Computed values

HSE06@PBE predicts that SiGe (P3m1) (-0.75% uniaxial strain along [0001]) has a theoretical band gap of 0.8 eV. Experiment gives Si0.5Ge0.5 (alloy, amorphous) an optical gap of 1.43 eV (film, hydrogenated a-Si,Ge:H, about 50 at.% Ge, magnetron sputtered, Tauc plot).

DFT-PBE predicts that a nanosheet of niobium tin selenide NbSnSe4 has an electronic DOS in a window of about ±0.2 eV centered on the Fermi energy of 0.450 states/eV per atom.

r2SCAN+D3(BJ) predicts that ordered GaTe0.75Se0.25 (P3m1) (uniaxial [0001] strain of +2%) (remark: doubtful) has a conduction-band effective mass of 0.17 m₀.

PW91 predicts that ordered AlP0.5As0.5 (R3m) has a conduction-band effective mass of 0.33 m₀.

GLLB-SC gives H2SeO3 (P1) (at a pressure of 6 GPa) a mh* (harmonic average over directions) of 2.064 m₀.

PET-MAD-S 1.6+D3(BJ) (machine-learned potential) predicts that cesium hexafluorostannate (Fm-3m) has a G_Hill of 18.72 GPa, a VRH Young's modulus of 42.28 GPa, an elastic constant C11 of 43.46 GPa, an elastic constant C12 of 6.79 GPa, an elastic constant C44 of 18.98 GPa and a polycrystalline Poisson's ratio ν (Hill average) of 0.129.

rev-vdW-DF2 gives Ge2Si (Imma) (applied [001]–[100] shear of +1.5%) a mh* (harmonic average over directions) of 0.081 m₀, a strain energy of 0.989 meV atom⁻¹ and a shear component of the stress tensor of 0.931 GPa.

DFT-PBE gives the lead germanide PbGe9 (Imm2) (uniaxial [100] strain of -4.5%) an electronic DOS in a window of about ±0.2 eV centered on the Fermi energy of 0.092 states/eV per atom, a strain energy of 15.24 meV atom⁻¹ and a σ (uniaxial, tension positive) of -4.351 GPa.

MACE-MPA-0 (machine-learned potential) gives ordered RuGe0.75Sn0.25 (R3) (under biaxial strain of +2.4% in the (0001) plane, other dimensions fixed) a strain energy of 19.02 meV atom⁻¹ and a mean in-plane stress σ∥ (positive = tensile) of 7.596 GPa.

DFT-PBEsol gives ordered Ta0.5Nb0.5HfGe2 (Pmmm) (+2.4% isotropic strain within the (001) plane) an electronic DOS in a window of about ±0.2 eV centered on the Fermi energy of 0.512 states/eV per atom, a strain energy of 10.28 meV atom⁻¹ and a mean in-plane stress σ∥ (positive = tensile) of 4.107 GPa.

DFT-PBE gives ordered KTa0.5Nb0.5O3 (Pmm2) an a of 4.012 Å, a length of lattice vector b of 8.025 Å, a c of 4.106 Å, a volumetric mass density of 5.627 g/cm^3 and an average nearest-neighbor distance ⟨dNN⟩ of 2.119 Å.

DFT-PBEsol gives ordered In0.75Ga0.25N (Pm) an a of 8.169 Å, a length of lattice vector b of 3.436 Å, a c of 8.212 Å, a volumetric mass density of 6.791 g/cm^3, an average nearest-neighbor distance ⟨dNN⟩ of 2.061 Å and an angle between the a and c axes of the conventional cell of 93.99 degrees.

DFT-PBE predicts that bismuth titanate (C2/m) (under biaxial strain of +1.6% in the (001) plane, other dimensions fixed) has an average nearest-neighbor distance ⟨dNN⟩ of 2.002 Å, a minimum first-shell distance around O of 1.792 Å and a maximum first-shell bond length around oxygen of 2.939 Å.

SCAN gives scandium aluminate (R3c) (uniaxial [1-100] strain of +2%, laterally clamped) a mh* (harmonic average over directions) of 1.062 m₀.

DFT-r2SCAN gives ordered W0.25Mo0.75C (Pmm2) (+0.8% isotropic strain within the (001) plane) a maximum first-shell bond length around carbon of 2.215 Å and an out-of-plane strain normal to (001) of -0.479 %.

WC gives NbW2Mo3C6 (P3m1) an electronic DOS in a window of about ±0.4 eV centered on the Fermi energy of 0.288 states/eV per atom.